Relaxed structures from a DFT study of interstitial O near the interface of GeO2 on Ge(001)

They can include metastable forms and reference structures, such as a clean host or a free molecule. Learned potentials proposed many of the starting structures, and made any amorphous part.

A periodic cell (Ge124H6O64, charge -2), relaxed in r2SCAN:
194
Lattice="11.3532 0 0 0 11.3532 0 0.4811 -0.3806 28.5721" pbc="T T T"
H 4.356 9.299 0.036
O 5.005 4.847 0.136
O 5.907 0.325 0.452
O 3.171 2.814 0.84
O 8.622 8.252 0.764
H 11.15 5.394 0.978
Ge 7.205 1.286 1.21
Ge 2.036 7.425 1.221
Ge 9.821 9.45 1.357
Ge 1.96 1.65 1.453
Ge 4.288 4.023 1.528
Ge 10.172 4.341 1.497
Ge 3.858 9.167 1.459
Ge 7.447 7.131 1.56
Ge 8.609 11.179 2.636
Ge 2.932 5.631 2.736
Ge 0.21 8.335 2.681
Ge 3.029 11.155 2.699
Ge 0.164 2.747 2.758
Ge 5.914 2.713 2.777
Ge 5.735 8.344 2.821
Ge 8.706 5.588 2.963
Ge 10.062 1.252 4.091
Ge 4.472 1.224 4.151
Ge 1.537 4.192 4.197
Ge 1.521 9.846 4.157
Ge 7.18 9.84 4.159
Ge 7.249 4.128 4.267
Ge 4.396 6.9 4.261
Ge 10.184 6.998 4.264
Ge 3.001 2.701 5.535
Ge 8.689 2.673 5.601
Ge 2.958 8.398 5.593
Ge 8.654 8.427 5.575
Ge 0.099 11.23 5.589
Ge 5.801 5.505 5.688
Ge 0.167 5.551 5.702
Ge 5.835 11.225 5.66
Ge 1.547 1.31 6.99
Ge 7.242 6.988 7.028
Ge 4.382 9.799 7.042
Ge 10.047 9.826 7.043
Ge 7.26 1.289 7.062
Ge 4.375 4.079 7.067
Ge 10.071 4.109 7.061
Ge 1.58 6.985 7.08
Ge 2.952 11.235 8.432
Ge 0.145 2.703 8.476
Ge 5.816 2.686 8.478
Ge 2.976 5.532 8.491
Ge 8.637 5.549 8.456
Ge 5.808 8.384 8.475
Ge 11.463 8.389 8.457
Ge 8.651 11.225 8.497
Ge 4.372 1.277 9.886
Ge 10.073 1.29 9.917
Ge 1.54 4.128 9.927
Ge 7.215 4.138 9.888
Ge 4.394 6.954 9.915
Ge 10.046 6.969 9.894
Ge 1.538 9.809 9.862
Ge 7.223 9.806 9.917
Ge 5.762 -0.145 11.319
Ge 2.972 2.695 11.332
Ge 8.638 2.737 11.312
Ge 5.798 5.526 11.343
Ge 11.455 5.559 11.332
Ge 2.937 8.384 11.298
Ge 8.625 8.367 11.341
Ge 11.492 11.198 11.314
Ge 1.575 1.234 12.742
Ge 7.159 1.34 12.701
Ge 4.341 9.783 12.747
Ge 10.077 9.78 12.745
Ge 4.359 4.134 12.788
Ge 10.044 4.144 12.771
Ge 7.199 6.938 12.78
Ge 1.504 7.002 12.764
Ge 8.629 -0.081 14.024
Ge 11.495 2.663 14.099
Ge 5.769 2.722 14.229
Ge 2.921 5.581 14.182
Ge 8.627 5.558 14.234
Ge 5.707 8.332 14.169
Ge 2.924 11.141 14.23
Ge 11.499 8.424 14.267
Ge 7.205 9.823 15.376
Ge 10.116 1.195 15.483
Ge 1.518 4.095 15.537
Ge 4.367 1.211 15.613
Ge 7.178 4.163 15.681
Ge 4.263 6.991 15.724
Ge 10.064 6.974 15.678
Ge 1.458 9.892 15.818
Ge 8.882 2.815 16.786
Ge 5.896 -0.194 16.879
Ge 3.171 2.918 16.931
Ge 8.348 8.3 16.873
Ge 10.705 10.661 16.935
Ge 11.247 5.241 16.954
Ge 5.558 5.414 17.108
Ge 2.893 8.431 17.244
O 4.534 3.961 17.328
O 9.92 4.135 17.322
H 6.791 0.689 17.745
O 7.159 7.265 17.727
O 8.454 2.064 18.345
H 0.485 5.523 18.317
O 8.792 9.345 18.268
Ge 4.624 9.749 18.387
O 10.986 0.236 18.481
O 2.438 2.526 18.502
O 2.062 7.354 18.476
O 5.51 5.904 18.879
O 3.941 -0.248 19.311
O 10.682 7.518 19.361
Ge 6.501 7.309 19.501
O 7.112 4.111 19.587
O 5.52 8.762 19.554
Ge 0.999 7.936 19.75
O 1.257 9.662 19.663
Ge 8.428 2.981 19.831
Ge 9.321 8.581 19.755
Ge 11.318 10.809 19.989
Ge 2.788 3.067 20.133
O 9.997 3.698 20.075
O 4.005 4.294 20.177
O 8.017 7.641 20.393
Ge 5.687 4.641 20.536
O 9.975 9.899 20.706
O 1.39 3.868 20.793
Ge 4.073 0.26 20.965
O 0.559 0.647 21.086
O 3.149 1.714 21.162
O 8.125 1.942 21.202
O 6.01 6.275 21.215
O 5.739 0.633 21.363
Ge 11.118 3.792 21.396
O 1.291 7.442 21.403
Ge 6.588 2.005 22.048
O 5.897 3.589 21.974
O 3.499 10.365 22.021
O 10.828 5.331 22.135
O 5.62 8.515 22.341
O 10.807 2.611 22.647
Ge 11.547 1.031 22.747
Ge 0.393 6.686 22.715
Ge 6.046 6.947 23.095
Ge 4.462 9.497 23.203
O 10.496 -0.194 23.368
O 7.71 6.289 23.366
O 4.502 6.04 23.532
O 10.398 7.555 23.478
O 6.885 1.679 23.733
O 1.608 1.093 23.76
O 3.626 3.054 23.761
H 3.866 3.99 23.821
O 1.629 6.289 23.884
O 3.22 8.616 24.071
O 5.096 10.742 24.271
Ge 9.138 6.656 24.356
Ge 3.211 6.9 24.395
O 7.993 10.492 24.398
Ge 6.604 0.189 24.575
Ge 2.275 2.442 24.648
O 5.904 7.864 24.736
Ge 9.584 -0.24 24.863
O 1.034 3.647 24.859
O 9.984 5.231 24.986
H 9.53 1.104 25.56
O 8.574 7.537 25.773
Ge 11.207 4.386 25.898
O 10.207 9.835 25.875
O 2.901 1.758 26.137
O 3.158 6.572 26.139
Ge 6.881 7.837 26.144
O 6.495 0.677 26.262
O 1.546 10.532 26.296
O 10.398 3.059 26.741
O 0.679 7.891 26.708
Ge 11.572 9.555 26.888
Ge 2.644 0.304 27.044
O 6.287 6.503 27.116
O 6.646 9.294 27.108
O 0.751 5.243 27.152
Ge 1.804 6.665 27.281
O 4.142 10.828 27.428
Ge 5.9 10.855 27.396
O 8.095 4.322 27.621
Ge 9.36 3.22 28.159
Ge 6.923 5.433 28.335
O 1.767 0.694 28.509
O 8.629 1.629 28.46
O 11.095 9.852 28.552

A periodic cell (Ge124H6O64, charge +1, net moment 1 μB), relaxed in r2SCAN:
194
Lattice="11.3532 0 0 0 11.3532 0 0.4811 -0.3806 28.5721" pbc="T T T"
H 4.353 9.275 0.049
O 5.003 4.812 0.113
O 5.843 0.445 0.547
O 3.156 2.811 0.836
O 8.58 8.248 0.784
H 11.153 5.402 0.989
Ge 7.207 1.333 1.266
Ge 2.035 7.415 1.262
Ge 9.768 9.48 1.307
Ge 1.956 1.641 1.446
Ge 4.279 4.015 1.512
Ge 10.174 4.345 1.494
Ge 3.859 9.159 1.471
Ge 7.436 7.115 1.595
Ge 0.202 8.378 2.647
Ge 3.048 11.161 2.703
Ge 8.608 11.192 2.655
Ge 0.167 2.751 2.755
Ge 5.916 2.751 2.812
Ge 2.943 5.631 2.751
Ge 5.735 8.35 2.842
Ge 8.726 5.589 2.977
Ge 4.487 1.237 4.146
Ge 10.073 1.257 4.09
Ge 1.521 9.862 4.142
Ge 1.549 4.19 4.185
Ge 10.202 7.028 4.235
Ge 7.187 9.852 4.156
Ge 7.266 4.152 4.281
Ge 4.406 6.901 4.268
Ge 3.022 2.714 5.535
Ge 8.709 2.684 5.603
Ge 2.965 8.413 5.585
Ge 8.678 8.444 5.566
Ge 0.117 11.242 5.593
Ge 5.827 5.529 5.698
Ge 0.194 5.579 5.682
Ge 5.853 11.24 5.664
Ge 1.572 1.32 6.969
Ge 10.106 4.129 7.029
Ge 7.275 7.013 7.007
Ge 4.401 9.812 7.022
Ge 10.069 9.832 7.037
Ge 7.286 1.3 7.053
Ge 4.412 4.09 7.053
Ge 1.606 6.996 7.068
Ge 2.98 -0.097 8.417
Ge 8.675 5.573 8.424
Ge 8.68 -0.114 8.497
Ge 0.185 2.721 8.451
Ge 5.85 2.7 8.479
Ge 3.028 5.554 8.472
Ge 0.148 8.405 8.461
Ge 5.845 8.408 8.455
Ge 7.267 4.168 9.849
Ge 1.591 9.828 9.846
Ge 4.398 1.291 9.869
Ge 10.123 1.304 9.886
Ge 1.607 4.132 9.874
Ge 4.451 6.978 9.886
Ge 10.079 6.971 9.869
Ge 7.239 9.83 9.904
Ge 0.195 -0.134 11.299
Ge 5.781 -0.118 11.324
Ge 3.021 2.72 11.331
Ge 8.703 2.771 11.263
Ge 5.852 5.544 11.315
Ge 0.19 5.565 11.266
Ge 3.026 8.43 11.281
Ge 8.658 8.387 11.313
Ge 7.186 1.414 12.622
Ge 1.635 1.244 12.734
Ge 10.174 4.136 12.691
Ge 1.598 7.008 12.662
Ge 7.24 6.961 12.742
Ge 10.123 9.794 12.695
Ge 4.42 4.165 12.768
Ge 4.395 9.806 12.803
Ge 8.612 -0.05 13.903
Ge 11.585 2.671 14.115
Ge 2.965 5.611 14.14
Ge 8.777 5.587 14.072
Ge 5.819 2.743 14.218
Ge 5.787 8.336 14.218
Ge 11.578 8.374 14.156
Ge 2.993 -0.132 14.297
Ge 10.072 1.203 15.376
Ge 7.303 9.862 15.351
Ge 1.628 4.125 15.528
Ge 7.433 4.141 15.482
Ge 10.169 6.947 15.575
Ge 4.49 1.243 15.699
Ge 4.18 7.089 15.708
Ge 1.524 9.794 15.743
Ge 9.14 8.917 16.614
O 7.001 5.429 16.651
Ge 8.973 2.818 16.794
Ge 10.87 10.758 16.76
Ge 11.337 5.248 16.932
Ge 3.324 3.029 16.968
Ge 6.001 11.112 16.95
O 10.159 3.998 17.313
Ge 5.388 5.7 17.28
O 4.705 4.07 17.39
Ge 2.865 8.453 17.351
H 6.884 0.613 17.857
O 8.306 8.718 18.181
O 10.848 0.228 18.348
O 8.35 2.221 18.342
H 0.533 5.606 18.292
O 2.507 2.65 18.49
Ge 4.62 9.793 18.476
O 1.992 7.409 18.568
O 5.598 6.443 18.864
O 3.879 -0.144 19.251
O 10.564 7.489 19.409
O 1.054 9.699 19.64
O 6.977 4.193 19.745
Ge 9.109 8.449 19.709
Ge 0.868 7.972 19.812
O 5.439 8.998 19.85
Ge 8.352 3.093 19.854
Ge 11.086 10.823 19.9
O 9.893 3.861 20.081
Ge 2.757 3.121 20.157
O 4.048 4.304 20.238
Ge 6.162 7.447 20.204
O 9.657 9.945 20.446
O 7.869 7.625 20.602
O 1.335 3.952 20.711
Ge 4.015 0.305 20.93
Ge 5.656 4.511 20.862
O 11.63 0.696 20.98
O 3.021 1.715 21.147
O 8.109 1.961 21.161
O 5.687 0.668 21.305
Ge 11.072 3.885 21.365
O 5.806 6.185 21.457
O 1.199 7.554 21.474
O 3.493 10.317 21.905
Ge 6.641 1.89 22.106
O 10.808 5.405 22.138
O 5.897 3.47 22.238
O 5.632 8.416 22.452
O 10.75 2.701 22.597
Ge 11.322 1.057 22.665
Ge 11.701 6.736 22.788
O 10.155 -0.083 23.231
Ge 4.416 9.513 23.15
Ge 6.034 7.014 23.52
O 7.66 6.307 23.606
O 10.347 7.577 23.561
O 1.374 0.978 23.701
O 7.063 1.48 23.73
O 3.455 2.9 23.677
O 4.539 6.078 23.863
O 1.602 6.308 23.933
O 3.198 8.632 24.034
H 3.915 3.653 24.068
O 5.057 10.794 24.15
Ge 9.158 6.684 24.528
Ge 3.137 6.953 24.515
Ge 6.6 0.067 24.631
Ge 2.13 2.271 24.61
O 7.948 10.308 24.583
Ge 9.55 -0.332 24.863
O 0.98 3.558 24.852
O 5.956 8.091 24.962
O 10.026 5.251 25.062
O 10.447 9.718 25.582
H 9.526 0.937 25.691
Ge 11.222 4.325 25.939
O 8.632 7.569 25.953
O 2.789 1.571 26.072
O 6.434 0.65 26.275
O 3.072 6.756 26.258
Ge 6.961 7.93 26.359
O 1.671 10.225 26.453
O 10.373 3.014 26.757
Ge 11.52 9.459 26.903
O 11.793 7.745 26.994
Ge 2.631 0.174 27.083
O 0.847 5.11 27.177
O 6.29 6.547 27.193
Ge 1.733 6.623 27.403
O 6.769 9.361 27.35
O 4.166 10.795 27.491
Ge 5.911 10.892 27.505
O 8.105 4.35 27.622
Ge 9.343 3.221 28.17
Ge 6.919 5.418 28.371
O 10.808 9.957 28.432
O 1.751 0.641 28.526
O 8.589 1.647 28.481

A periodic cell (Ge124H6O64, charge -1, net moment 1 μB), relaxed in r2SCAN:
194
Lattice="11.3532 0 0 0 11.3532 0 0.4811 -0.3806 28.5721" pbc="T T T"
H 4.336 9.301 0.044
O 4.983 4.831 0.129
O 5.883 0.332 0.465
O 3.15 2.794 0.845
O 8.597 8.23 0.765
H 11.131 5.389 0.991
Ge 7.193 1.28 1.216
Ge 2.026 7.415 1.222
Ge 9.799 9.433 1.34
Ge 1.944 1.629 1.46
Ge 4.269 4.007 1.522
Ge 10.153 4.33 1.5
Ge 3.841 9.158 1.467
Ge 7.423 7.111 1.561
Ge 8.592 11.16 2.632
Ge 2.914 5.616 2.732
Ge 0.19 8.323 2.669
Ge 3.011 11.14 2.711
Ge 0.142 2.73 2.757
Ge 5.895 2.702 2.778
Ge 5.715 8.327 2.824
Ge 8.683 5.571 2.966
Ge 10.04 1.233 4.091
Ge 4.455 1.212 4.153
Ge 1.516 4.176 4.192
Ge 1.495 9.827 4.158
Ge 7.161 9.824 4.155
Ge 7.226 4.112 4.271
Ge 4.374 6.883 4.262
Ge 10.164 6.985 4.257
Ge 2.978 2.685 5.532
Ge 8.664 2.652 5.601
Ge 2.932 8.379 5.592
Ge 8.632 8.408 5.569
Ge 11.427 11.21 5.593
Ge 0.144 5.534 5.694
Ge 5.776 5.488 5.69
Ge 5.814 11.207 5.658
Ge 1.524 1.291 6.987
Ge 7.219 6.971 7.025
Ge 4.358 9.782 7.037
Ge 10.016 9.803 7.045
Ge 7.234 1.27 7.063
Ge 4.348 4.06 7.067
Ge 10.049 4.091 7.053
Ge 1.553 6.964 7.078
Ge 8.611 5.527 8.448
Ge 2.928 11.216 8.429
Ge 5.787 2.665 8.478
Ge 11.473 2.683 8.47
Ge 2.947 5.512 8.49
Ge 5.779 8.365 8.469
Ge 11.436 8.367 8.457
Ge 8.619 11.202 8.499
Ge 4.342 1.258 9.889
Ge 10.045 1.269 9.907
Ge 1.513 4.103 9.924
Ge 7.188 4.119 9.882
Ge 4.366 6.935 9.908
Ge 10.018 6.94 9.891
Ge 1.513 9.788 9.855
Ge 7.182 9.786 9.921
Ge 2.946 2.679 11.339
Ge 8.608 2.709 11.299
Ge 5.766 5.504 11.333
Ge 11.429 5.529 11.33
Ge 8.59 8.34 11.332
Ge 2.907 8.364 11.292
Ge 5.724 11.191 11.331
Ge 11.466 11.18 11.302
Ge 1.538 1.212 12.742
Ge 7.129 1.328 12.698
Ge 10.049 9.76 12.72
Ge 4.337 4.118 12.79
Ge 10.012 4.107 12.76
Ge 7.162 6.915 12.771
Ge 1.488 6.967 12.751
Ge 4.294 9.759 12.759
Ge 8.585 -0.124 14.001
Ge 11.483 2.653 14.107
Ge 5.741 2.705 14.233
Ge 8.584 5.514 14.206
Ge 2.901 5.564 14.187
Ge 5.676 8.312 14.167
Ge 11.439 8.365 14.227
Ge 2.889 11.146 14.25
Ge 10.004 1.226 15.446
Ge 7.166 9.81 15.371
Ge 4.341 1.205 15.636
Ge 1.503 4.081 15.553
Ge 10.025 6.913 15.633
Ge 7.142 4.157 15.687
Ge 4.241 6.981 15.726
Ge 1.46 9.745 15.777
Ge 8.825 2.822 16.828
Ge 8.372 8.297 16.817
Ge 5.882 -0.196 16.886
Ge 11.223 5.228 16.949
Ge 10.922 10.874 16.901
Ge 3.162 2.921 16.956
Ge 5.54 5.419 17.11
O 4.53 3.964 17.328
O 9.915 4.108 17.328
Ge 2.904 8.397 17.297
H 6.79 0.687 17.739
O 7.187 7.358 17.745
O 9.088 9.361 18.086
H 0.446 5.563 18.304
O 8.474 2.049 18.39
Ge 4.605 9.782 18.415
O 11.146 0.342 18.466
O 2.453 2.542 18.534
O 2.088 7.321 18.526
O 5.55 5.936 18.857
O 3.937 -0.203 19.324
O 10.715 7.504 19.431
Ge 6.512 7.355 19.519
O 7.146 4.125 19.579
O 5.477 8.773 19.57
O 1.284 9.658 19.601
Ge 9.39 8.647 19.677
Ge 1.031 7.933 19.794
Ge 8.459 2.999 19.865
Ge 11.409 10.854 19.974
O 10.034 3.714 20.077
Ge 2.827 3.113 20.153
O 4.051 4.334 20.163
O 8.032 7.82 20.339
Ge 5.733 4.676 20.536
O 9.999 10.002 20.604
O 1.427 3.93 20.787
Ge 4.098 0.306 20.982
O 0.655 0.655 21.094
O 3.189 1.769 21.19
O 6.084 6.322 21.181
O 5.769 0.687 21.347
O 8.156 1.988 21.251
Ge 11.158 3.827 21.399
O 1.324 7.509 21.459
O 5.931 3.642 21.985
O 3.528 10.391 22.015
Ge 6.605 2.048 22.074
O 10.859 5.367 22.131
O 5.649 8.542 22.349
O 10.858 2.625 22.628
Ge 11.593 1.046 22.748
Ge 0.424 6.706 22.749
Ge 6.09 6.997 23.13
Ge 4.483 9.523 23.206
O 10.515 -0.173 23.333
O 7.746 6.33 23.369
O 4.553 6.074 23.535
O 10.435 7.572 23.519
O 1.642 1.095 23.773
O 6.874 1.719 23.76
O 3.647 3.062 23.794
H 3.903 3.99 23.887
O 1.675 6.282 23.89
O 3.245 8.632 24.068
O 5.111 10.774 24.266
Ge 9.168 6.671 24.386
Ge 3.247 6.917 24.402
O 8.012 10.527 24.375
Ge 6.621 0.213 24.586
Ge 2.294 2.443 24.677
Ge 9.612 -0.231 24.839
O 5.943 7.909 24.755
O 1.036 3.634 24.867
O 10.008 5.233 24.988
H 9.582 1.107 25.55
O 8.594 7.529 25.811
O 10.226 9.82 25.823
Ge 11.219 4.38 25.912
O 3.184 6.589 26.145
O 2.901 1.757 26.171
Ge 6.902 7.842 26.176
O 6.515 0.673 26.279
O 1.544 10.525 26.291
O 0.684 7.88 26.702
O 10.397 3.059 26.751
Ge 11.568 9.544 26.871
Ge 2.647 0.286 27.051
O 6.281 6.497 27.115
O 6.67 9.293 27.145
O 0.777 5.233 27.157
Ge 1.818 6.664 27.278
O 4.147 10.804 27.408
Ge 5.904 10.851 27.405
O 8.078 4.309 27.618
Ge 9.346 3.212 28.16
Ge 6.904 5.415 28.332
O 1.767 0.645 28.523
O 8.621 1.619 28.468
O 11.052 9.838 28.526

A periodic cell (Ge124H6O64), relaxed in r2SCAN:
194
Lattice="11.3532 0 0 0 11.3532 0 0.4811 -0.3806 28.5721" pbc="T T T"
O 4.997 4.829 0.109
H 4.329 9.283 0.052
O 5.781 0.569 0.591
O 3.152 2.83 0.821
O 8.566 8.23 0.787
H 11.131 5.433 1.014
Ge 7.203 1.371 1.316
Ge 2.018 7.439 1.288
Ge 9.749 9.476 1.309
Ge 1.958 1.655 1.44
Ge 4.27 4.031 1.514
Ge 10.171 4.364 1.531
Ge 3.849 9.173 1.482
Ge 7.439 7.115 1.659
Ge 8.595 11.193 2.649
Ge 2.933 5.639 2.746
Ge 0.183 8.401 2.656
Ge 3.042 11.183 2.703
Ge 0.171 2.756 2.755
Ge 5.907 2.793 2.831
Ge 5.723 8.365 2.851
Ge 8.732 5.6 3.026
Ge 10.062 1.268 4.085
Ge 1.512 9.884 4.147
Ge 4.479 1.261 4.158
Ge 1.542 4.204 4.193
Ge 7.176 9.866 4.169
Ge 7.25 4.173 4.317
Ge 4.384 6.919 4.269
Ge 10.206 7.051 4.268
Ge 3.013 2.733 5.532
Ge 8.703 2.693 5.601
Ge 2.951 8.429 5.58
Ge 8.665 8.465 5.567
Ge 0.104 11.262 5.585
Ge 0.192 5.589 5.687
Ge 5.801 5.559 5.699
Ge 5.845 11.262 5.66
Ge 1.56 1.339 6.963
Ge 10.095 4.142 7.034
Ge 7.255 7.033 7.005
Ge 4.392 9.829 7.018
Ge 10.056 9.856 7.038
Ge 7.28 1.317 7.059
Ge 4.386 4.123 7.056
Ge 1.596 7.013 7.076
Ge 2.97 -0.078 8.392
Ge 0.177 2.734 8.443
Ge 5.846 2.743 8.445
Ge 8.652 5.588 8.401
Ge 5.831 8.423 8.443
Ge 11.482 8.421 8.443
Ge 8.672 -0.096 8.497
Ge 3 5.574 8.486
Ge 4.391 1.339 9.816
Ge 7.257 4.19 9.848
Ge 10.047 6.987 9.846
Ge 1.574 9.848 9.82
Ge 10.118 1.325 9.888
Ge 1.574 4.142 9.897
Ge 4.441 6.996 9.887
Ge 7.237 9.829 9.898
Ge 5.781 -0.062 11.234
Ge 3.001 8.457 11.246
Ge 0.19 -0.123 11.279
Ge 3.034 2.735 11.31
Ge 8.699 2.799 11.254
Ge 5.845 5.564 11.308
Ge 11.458 5.566 11.252
Ge 8.647 8.38 11.314
Ge 7.201 1.403 12.584
Ge 1.539 7.014 12.587
Ge 1.624 1.274 12.706
Ge 10.12 9.807 12.683
Ge 4.36 9.933 12.69
Ge 4.428 4.176 12.764
Ge 10.082 4.18 12.756
Ge 7.2 6.986 12.764
Ge 8.637 -0.025 13.895
Ge 2.901 5.626 14.032
Ge 11.585 2.707 14.071
Ge 11.572 8.365 14.122
Ge 5.752 8.51 14.056
Ge 5.848 2.707 14.175
Ge 8.64 5.589 14.205
Ge 2.976 -0.102 14.271
Ge 7.328 9.872 15.321
Ge 10.183 1.16 15.352
Ge 4.207 7.148 15.438
Ge 1.656 4.119 15.49
Ge 7.426 3.955 15.602
Ge 10.183 6.926 15.572
Ge 4.521 1.244 15.678
Ge 1.616 9.702 15.721
O 5.591 6.078 15.754
Ge 9.17 8.905 16.578
Ge 10.953 10.679 16.716
Ge 9.117 2.738 16.816
Ge 3.362 3.043 16.937
Ge 11.383 5.236 16.903
Ge 6.037 11.109 16.926
Ge 5.981 5.113 17.184
Ge 3.007 8.328 17.325
O 10.177 4.025 17.376
O 4.452 4.303 17.576
H 6.903 0.62 17.841
H 0.615 5.649 18.232
O 8.403 8.771 18.188
O 10.864 0.132 18.316
O 6.249 6.462 18.302
O 8.497 2.116 18.364
O 2.518 2.494 18.401
Ge 4.735 9.69 18.43
O 2.119 7.406 18.633
O 3.965 11.068 19.25
O 10.697 7.494 19.371
O 6.731 3.901 19.562
Ge 9.211 8.396 19.689
O 5.534 8.759 19.728
O 1.133 9.733 19.722
Ge 8.259 3.015 19.832
Ge 0.98 7.996 19.838
Ge 6.367 7.228 19.869
Ge 11.098 10.792 19.894
Ge 2.615 2.972 20.076
O 9.618 4.033 20.203
O 3.855 4.177 20.343
O 1.124 3.769 20.482
O 7.992 7.474 20.517
O 9.719 9.871 20.493
Ge 5.516 4.401 20.773
Ge 3.974 0.22 20.909
O 11.492 0.749 20.942
O 2.874 1.559 21.066
O 5.698 6.114 21.066
O 8.049 1.902 21.157
O 5.608 0.683 21.331
Ge 10.958 3.901 21.321
O 1.266 7.58 21.512
O 3.5 10.224 21.899
Ge 6.589 1.882 22.122
O 10.892 5.427 22.118
O 5.907 3.496 22.212
Ge 11.228 1.088 22.636
O 10.675 2.74 22.587
O 5.689 8.406 22.589
Ge 0.431 6.731 22.809
O 10.052 -0.028 23.226
Ge 4.423 9.495 23.182
O 3.393 2.837 23.603
O 10.449 7.568 23.627
O 1.28 0.968 23.672
O 7.017 1.492 23.748
O 7.709 6.419 23.723
Ge 6.117 7.17 23.786
O 1.703 6.251 23.917
H 3.914 3.537 24.015
O 4.672 6.139 23.984
O 3.226 8.627 24.111
O 5.032 10.824 24.144
Ge 2.09 2.223 24.584
Ge 9.243 6.733 24.621
Ge 3.188 6.941 24.569
O 7.936 10.33 24.636
Ge 6.573 0.075 24.658
Ge 9.535 -0.29 24.885
O 0.975 3.531 24.877
O 10.047 5.254 25.114
O 6.033 8.241 25.186
O 10.502 9.78 25.543
H 9.515 0.97 25.725
O 2.795 1.502 26.011
Ge 11.239 4.308 25.982
O 8.742 7.639 26.048
O 6.425 0.667 26.298
O 3.091 6.725 26.303
Ge 7.095 8.017 26.542
O 1.712 10.162 26.497
O 10.376 3.008 26.794
O 11.792 7.716 26.913
Ge 11.525 9.437 26.889
Ge 2.65 0.146 27.084
O 0.873 5.095 27.206
O 6.388 6.606 27.283
Ge 1.73 6.629 27.434
O 6.909 9.456 27.521
O 4.195 10.775 27.473
Ge 5.934 10.936 27.566
O 8.112 4.355 27.65
Ge 9.348 3.228 28.212
Ge 6.942 5.412 28.442
O 10.794 9.919 28.41
O 1.767 0.658 28.504
O 8.594 1.655 28.515
